1. pristine TiN (100) facet, Si atom (in C4H12NSi; bonded to N and 2 C, and to Ti of the surface) of the adsorbed product of the step SiMe2(NMe2)2 → SiMe2(NMe2)* + NMe2*, coverage 0.86 per nm²: r²SCAN ΔSCF on r²SCAN+rVV10 geometries (remark: its lab check passed, but had no case like this; the product may have lower forms; the hole is probably overscreened in this small cell) Si 2p3/2 binding energy (referenced to the Fermi level, calibrated to one measured line) 100.08 eV
2. solid Ag2(thd)2(PEt3)2, molecular crystal, space group P-1, 2 formula units per primitive cell: rev-vdW-DF2 density 1.365 g/cm³
3. monoclinic ordered Ga₀.₁₂₅Al₀.₈₇₅N [Cm], arsenic interstitial defect, an ordered alloy: r²SCAN (remark: this charge state isn't settled) nearest-neighbor As-N distance (charge state +5) 1.78 Å, nearest-neighbor As-N distance (charge state +3) 1.88 Å, nearest-neighbor As-N distance (charge state +2) 1.81 Å, nearest-neighbor As-N distance (charge state 0) 1.78 Å, nearest-neighbor As-N distance (charge state -1) 1.86 Å
4. a-GaZnO (Ga:Zn = 1:2), O atom (neighbours Ga at 1.88 Å (which has 4 O), Ga at 1.93 Å (5 O), Zn at 1.97 Å (3 O); 3.16 Å from the defect) at an O vacancy (charge +1; the missing O was bonded to 4 Zn; nearest metals Zn at 1.7 Å, Zn at 1.7 Å, Zn at 2.2 Å, Zn at 3.2 Å and Zn at 3.3 Å): LAK on r²SCAN geometries (remark: not checked against measurements; a learned potential made the glass; the structure isn't a minimum in HSE06; this form is never the stable one in HSE06) one-third of the trace of the ¹⁷O hyperfine tensor -43.3 MHz, smallest-magnitude principal value of the ¹⁷O hyperfine tensor -36.3 MHz, ¹⁷O hyperfine principal value (intermediate in magnitude) -36.3 MHz, principal ¹⁷O hyperfine coupling constant of largest magnitude -57.3 MHz
5. Si(100)(2×1)-H, one H atop each dimer atom, etch step (*Si)2(*SiH)SiF + HF(g) + NH3(g) → (*Si)(*SiH)SiF2 + *SiH + NH3(g) (HF breaking the Si-Si back bond, with NH3 as the proton's relay), 1.18 nm² cell: ωB97M-V//r²SCAN+rVV10 with a CCSD(T) cluster correction (remark: not checked against measurements) total adsorption energy of both molecules before reaction, negative if bound -0.88 eV, reaction energy from the separated reactants to the separated products -0.79 eV, final-state energy before desorption, relative to the separated reactants -1.10 eV, desorption energy of the gaseous reaction product 0.31 eV
6. amorphous In₂O₃, In atom (bonded to 5 O; 3.79 Å from the defect) at interstitial H (charge -1; as H on metal; nearest metals In at 1.9 Å, In at 1.9 Å, In at 2.6 Å, In at 2.6 Å and In at 3.8 Å): LAK on r²SCAN geometries (remark: such values missed their lab check, which had only other elements; a learned potential made the glass; usually not the lowest form at this charge) ¹¹⁵In C_Q -354 MHz
7. isolated W adatom on one Ir layer pseudomorphic with Ru(0001): PBEsol (remark: the same calculation in r2SCAN+rVV10 missed its lab check on metal adatoms; the added element's arrangement is assumed) Ead, free-atom reference (negative for exothermic adsorption) -7.374 eV
8. adsorbate-free (111) surface of CoSi₂ with Si/Co/Si as its top three atomic layers, Mo atom (in C5MoO5; bonded to 5 C, and to 2 Si and Co of the surface) of reacted Mo(CO)6 (split into C5MoO5 (on Co and Si) and CO (on Co)), coverage 0.91 per nm²: RPBE ΔSCF on r²SCAN+rVV10 geometries (remark: not checked against measurements; other products may be lower; less sure for a transition metal in a compound) Mo 3d5/2 core-level shift vs. Mo bonded to 6 C in gaseous molybdenum hexacarbonyl (adsorbate-free surface work function added) -1.57 eV
9. cubic Ga₂PtLi [Fm-3m], r2SCAN structure: HSE06 specific Sharvin conductance, (001) plane 0.686 ×10¹⁵ S/m², specific Sharvin conductance, (110) plane 0.678 ×10¹⁵ S/m², specific Sharvin conductance, (111) plane 0.708 ×10¹⁵ S/m²
10. HfO₂:Zr (Pca2₁, Zr on 25% of cation sites), stress-free, one quasi-random Hf24Zr8O64 cell: LDA a-axis lattice constant 5.190 Å, unit-cell edge b 4.987 Å, c 5.005 Å
11. reaction cyclo[CH2CH2CH2CHCH]* → cyclo[CH2CH2CHCHCH]* + H* on Si-terminated C49-TiSi2(021) (axes a < c < b): rev-vdW-DF2 (remark: not checked against measurements) reaction energy relative to isolated adsorbed species, without coadsorbate interactions 0.35 eV
12. low-density a-InGaZnO₄ (ρ = 4.75 g/cm³), O atom (bonded to 1 In, 1 Ga and 1 Zn at 1.84 to 2.05 Å) (the higher in coupling of 2 such), defect-free, quenched sample 5: LAK on r²SCAN geometries (remark: such values missed their lab check; a learned potential made the glass) oxygen-17 quadrupolar coupling C_Q 5.17 MHz
13. gas-phase ion-pair formation e⁻ + ZnMe(nPr) → ZnMe⁻ + nPr⁺ (rearranged) + e⁻: ωB97M-V//ωB97X-D3(BJ) (remark: not checked against measurements) thermochemical reaction threshold ΔE(0 K) 9.20 eV
14. the reaction Al(N(CH3)2)* → Al* + N(CH3)2* on Mo(110): harmonic transition-state theory on RPBE//rev-vdW-DF2 log10 of the forward rate constant in s⁻¹ at 200 °C 7.3, log10 of the forward rate constant in s⁻¹ at 300 °C 8.3, log10 of the forward rate constant in s⁻¹ at 400 °C 9.0, log10 of the reverse reaction rate per site in s⁻¹ at unit coverages and 300 °C 7.9
15. beta-Si3N4 [P63/m], Si on N's site next to a vacancy of N, on the N site with 3 Si neighbours at a mean 1.74 Å and the N site with 3 Si neighbours at a mean 1.74 Å, net spin 0 μB at charge 0 and 1 μB at charge -1, in a metastable form at charge 0: r²SCAN (remark: one charge is never the lowest (negative U); such values missed their lab check) emission FWHM at 0 K for electron capture in charge state 0 0.49 eV, emission FWHM at 0 K for hole capture in charge state -1 0.47 eV
16. Rh [Fm-3m], cleavage through a sheet of Mg on Rh sites in the (111) plane, 4.0 Mg per nm² or 1 per 4 primitive cells of the plane, neutral cell, cut between atomic planes 2.19 Å apart: PBEsol on rescaled r²SCAN geometries (remark: the same calculation in r2SCAN missed its lab check; may be of another magnetic state) relaxed ΔW_sep per Mg atom (bulk-to-surface E_seg, negative if embrittling) -0.54 eV, relaxed (W_sep − W_sep,pure)/W_sep,pure -7.2 %
17. the reaction AlH(CH3)2Cl* → AlH(CH3)2* + Cl* on Al-terminated Al3Ta(110): r²SCAN+rVV10//rev-vdW-DF2 (remark: the same calculation in rev-vdW-DF2 missed its lab check) forward activation barrier from the adsorbed reactant 0.40 eV
18. Ga(C₂O₄)(H₂O)₄⁺ (aq), octahedral, singlet, ligand bound by 2 carboxyl O; ligand, in any protonation state: oxalate: B3LYP-D4/C-PCM with 12 explicit outer waters mean Ga–O_carboxyl distance 1.996 Å, average Ga–O distance to the coordinated water molecules 1.991 Å, H-bond count with outer waters (solute as donor) 8, number of H-bonds accepted by the solute from the outer waters 3
19. the reaction Mo(NH)(CO)3* → MoN(CO)3* + H* on Mo/N-terminated β-Mo2N(001): harmonic transition-state theory on r²SCAN+rVV10//rev-vdW-DF2 (remark: the same calculation in rev-vdW-DF2 missed its lab check on barriers) log10 of the forward rate constant in s⁻¹ at 200 °C -0.9, log10 of the forward rate constant in s⁻¹ at 300 °C 1.7, log10 of the forward rate constant in s⁻¹ at 400 °C 3.4, log10 of the reverse reaction rate per site in s⁻¹ at unit coverages and 300 °C 3.0
20. a free-standing (001) film of 6 cation layers cut from polar orthorhombic (Pca21) HfO2, polar axis c, with 1 HCl taken up on each face per 26 Å² cell, faces named by its polarization as cut: one-shot HSE06 on r²SCAN+rVV10 orbitals and geometries (remark: not checked against measurements; the film left that phase as it relaxed, and what it became depends on the search; sensitive to the arrangement of H; the k-mesh can miss a band edge) ionization potential E_vac − E_VBM at the positively polarized surface 8.63 eV, ionization potential of the negatively polarized surface 8.06 eV, electron affinity E_vac − EC on the side with positive bound polarization charge 3.26 eV, electron affinity of the negative polar surface 2.68 eV, calculated band-gap energy (counting any surface states) 5.38 eV
21. gaseous CoCl(OH), name: chloro(hydroxo)cobalt: ωB97M-V//ωB97X-D3(BJ) ground-state 2S + 1 value 4
22. tetragonal (P42/nmc) HfO2 with Ce on 9.38% of the cation sites, stress-free, one quasi-random Hf29Ce3O64 cell: HSE06 (remark: not checked against measurements) calculated band-gap energy (counting any defect levels) 4.24 eV
23. a-InZnO (In:Zn = 1:3), Zn atom (bonded to 3 O; to 4 O without the defect; 1.81 Å from the defect) at an O vacancy (charge 0; the missing O was bonded to 1 In and 3 Zn; nearest metals Zn at 1.6 Å, Zn at 1.8 Å, In at 1.9 Å, Zn at 3.1 Å and Zn at 3.2 Å): r²SCAN (remark: not checked against measurements; a learned potential made the glass; it may ionize in a larger cell; with the core hole its sign may differ) ΔEB(Zn 1s, initial state) with respect to the pristine-film Zn average 0.98 eV, initial-state Zn 1s core-level binding energy shift relative to the same atom in the defect-free structure 0.60 eV
24. NH2 adsorbed on AlN(0001), with NH2 on three in four of the top Al atoms and NH3 on the rest, coverage 1.00 per nm², intact: ωB97M-V//r²SCAN+rVV10 (remark: not checked against measurements; the slab has an unscreened polarization field) adsorption energy, defined as E(adsorbate/surface) − E(surface) − E(free adsorbate) -0.16 eV
25. Ir(111)/wz-Zn₀.₆₇Mg₀.₃₃O(0001)/Ir(111) heterostructure under short-circuit conditions, 8 cation planes thick, ordered alloy with zigzag chains of the rarer cation, fcc Ir strained to fit the film, abrupt single-domain model, at the interface that the polarization points away from: r²SCAN+rVV10 (remark: not checked against measurements) distance along the interface normal from the film's last cations to the 1st electrode layer 2.70 Å, buckling of the first electrode layer 0.14 Å, area-normalized Bader charge of the adjacent half-electrode 2.15 e/nm², average Bader charge per O atom in the film's outermost O layer -1.25 e, furthest extent of the film's oxygen beyond its last cation layer towards the electrode 0.58 Å
26. CH₃CH₂C(O)CHCCC* → CH₃CHC(O)CHCCC* + H* on Ir(211): harmonic transition-state theory on optB88-vdW//rev-vdW-DF2 (remark: the same calculation in rev-vdW-DF2 missed its lab check on barriers) log10 of the forward rate constant in s⁻¹ at 200 °C 4.8, log10 of the forward rate constant in s⁻¹ at 300 °C 6.1, log10 of the forward rate constant in s⁻¹ at 400 °C 7.0, log10 of the reverse reaction rate per site in s⁻¹ at unit coverages and 300 °C 2.8
27. amorphous oxide with a metal composition of In:Ga:Zn = 2:1:1, Zn atom (neighbours O at 1.88, 1.95, 1.97 and 2.00 Å; nearest metal In at 3.03 Å), defect-free, quenched sample 4: HSE06 ΔSCF on r²SCAN geometries (remark: not checked against measurements; a learned potential made the glass) Zn 2p XPS binding energy shift vs. the mean over Zn atoms in the defect-free film -0.48 eV
28. gaseous FeCl2(CO)3⁺, sextet, cation of: tricarbonyldichloroiron: ωB97X-D3(BJ) (remark: a ground state's spin is unsure) largest C–Fe–Cl bond angle 118 degrees, θ(Cl–Fe–Cl) 124 degrees
29. polar orthorhombic (Pca21) Hf0.5Zr0.5O2, (011) film at +3% biaxial strain, one quasi-random Hf16Zr16O64 cell: r²SCAN+rVV10 average QTAIM atomic charge of Hf 2.73 e, average QTAIM atomic charge of Zr 2.69 e, average QTAIM atomic charge of O -1.36 e
30. the gas-phase reaction [PbCl2]2 → 2 PbCl2: ωB97M(2)//PBE0-D3(BJ) (remark: not checked against measurements) 298 K dissociation enthalpy 128.6 kJ mol⁻¹
31. gas-phase reaction Te(NEtMe)2 → Te(NHMe)(NEtMe) + C2H4: ωB97M-V//PBE0-D3(BJ) (remark: not checked against measurements) enthalpy of activation at 298 K (one step) 270.2 kJ mol⁻¹, activation Gibbs energy ΔG‡ at 298 K and 1 bar for a single step 271 kJ mol⁻¹, activation Gibbs energy ΔG‡ at 500 K and 1 bar for a single step 271 kJ mol⁻¹, activation Gibbs energy ΔG‡ at 700 K and 1 bar for a single step 271 kJ mol⁻¹
32. a free-standing (101) film of 5 cation layers cut from tetragonal (P42/nmc) Hf0.5Zr0.5O2, indexed on a 3.6 × 3.6 × 5.2 Å cell, Hf and Zr in alternate planes, with 3 NH3 taken up on each face per 45 Å² cell: r²SCAN+rVV10 (remark: not checked against measurements; it may have no barrier to the lower form; some molecules are loosely bound and turn easily; sensitive to the arrangement of H; only metastable) ⟨d(NH₂–cation)⟩ for NH₂ bound to 1 cation (lower-vacuum-level surface) 2.19 Å, ⟨q_Bader⟩ for NH₂ coordinated by 1 cation on the lower-E_vac surface -0.64 e, ⟨d(NH₃–cation)⟩ for NH₃ bound to 1 cation (lower-vacuum-level surface) 2.41 Å, ⟨q_Bader⟩ for NH₃ coordinated by 1 cation on the lower-E_vac surface 0.04 e, avg. O bond length (O CN = 2, lower-E_vac side) 2.01 Å, mean Bader charge on O atoms coordinated by 2 cations on the lower-vacuum-level face -1.29 e